* layered hexagonal (held flat) Zn₀.₆₇Mg₀.₃₃O with S on 8.33% of the anion sites, stress-free, one quasi-random Zn32Mg16O44S4 cell: r2SCAN+rVV10 CN_eff(Zn) 4.1, mean bond length of zinc atoms 2.039 Å, CN_eff(Mg) 4.6, mean bond length of magnesium atoms 2.034 Å, CN_eff(S) 4.9, mean bond length of sulfur atoms 2.278 Å
* rutile SnO2 (P42/mnm), W on Sn's site, charge +1, spin 1/2, about D2h symmetry, nucleus: O with 1 W at 1.95 Å and 2 Sn at 2.15 Å, 1.95 Å from the atom with the most spin, mean of 2 alike: DD-PBE0 on HSE06 geometries (remark: sensitive to the k-mesh) ¹⁷O isotropic hyperfine coupling constant 2.11 MHz, axial component of the ¹⁷O hyperfine tensor, (A∥ − A_iso)/2 1.29 MHz, electric quadrupole interaction constant eQV_zz/h of O-17 3.96 MHz, net spin within the atom's Voronoi cell -0.004 electrons
* InAlP2 (P-4m2), Sr on Al's site: DD-RSH-CAM (remark: this method missed its lab check on levels) ZPL (e⁻ capture at q = 0) 1.92 eV, reorganisation energy λ for electron capture by a centre of charge 0 0.30 eV, mean energy of the phonons coupled to electron capture by a center of charge 0 22 meV, HR factor S, lower limit (e⁻ capture, charge state 0) 13.6, classical NMP barrier (e⁻ capture, initial charge state 0) 2.15 eV, emission peak energy for radiative electron capture in charge state 0 1.62 eV
* intermediate state in Cd-Se bond cleavage by HBr(aq) in CdSe modeled as the cluster Cd(OH)(H₂O)₂-SeH, 3 further explicit waters, etchant at 1 mol/L, its parts already together, a path on which the metal first binds the new group; at this point: with the bond whole and a new group other than water on the metal: B3LYP-D4/C-PCM r(Cd–Se_leaving) 2.581 Å, cadmium–bromine distance in the new bond 2.616 Å, angle subtended at the central atom by the added group and the leaving group 138 degrees
* 4H-SiC, Si_C-Mg_Si complex, 4H polytype, charge +1, spin 1/2, on the hexagonal site of Si and the quasi-cubic site of C, about Cs symmetry, nucleus: C with 3 Si at 1.87 to 1.99 Å and 1 Mg at 2.14 Å, 2.33 Å from the atom with the most spin, mean of 2 alike: PBEsol on HSE06 geometries (remark: this charge is never the stable one) carbon-13 contact hyperfine coupling 32.3 MHz, anisotropic ¹³C HFC A_aniso (A∥ = A_iso + 2A_aniso) 6.32 MHz, net spin within the atom's Voronoi cell 0.067 electrons
* corundum (Al₂O₃), V_Al-Hf_Al complex, charge +1, spin 3/2, about C1 symmetry, nucleus: O with 3 Al at 1.89 to 1.95 Å, 3.23 Å from the atom with the most spin: DD-PBE0 on HSE06 geometries (remark: the ground state is unsure) ¹⁷O isotropic hyperfine coupling constant -19.1 MHz, axial component of the ¹⁷O hyperfine tensor, (A∥ − A_iso)/2 -42.4 MHz, electric quadrupole interaction constant eQV_zz/h of O-17 -13.9 MHz, net spin within the atom's Voronoi cell 0.831 electrons
* H loss from Ti(CH₃)Cl₃* to form Ti(CH₂)Cl₃* and H* on the Si-terminated (111) facet of C54-type TiSi₂ already bearing 5.9 I adatoms per nm², 1.36 nm² cell: RPBE//rev-vdW-DF2 (remark: the layer has a lower arrangement that the search missed; the surface itself rearranges; it binds differently on the clean surface) transition-state energy relative to that on the clean surface, both referenced to the gas phase 1.82 eV
* a-In–Ga–Zn–O with cation ratio In:Ga:Zn = 2:1:3, H atom (neighbours In at 1.89 Å (which has 4 O), In at 2.09 Å (5 O); nearest O at 2.65 and 2.69 Å) at an O vacancy holding two H (charge +2; as one H on metal and a hydroxyl; the missing O was bonded to 4 In; nearest metals In at 2.2 Å, In at 2.2 Å, In at 2.5 Å, Zn at 3.0 Å and In at 3.1 Å): LAK on r2SCAN geometries (remark: such values missed their lab check, which had only other elements; a learned potential made the glass; includes a lasting rearrangement of the glass) ²H quadrupole coupling C_Q (eQV_zz/h) 0.054 MHz, η (EFG) 0.06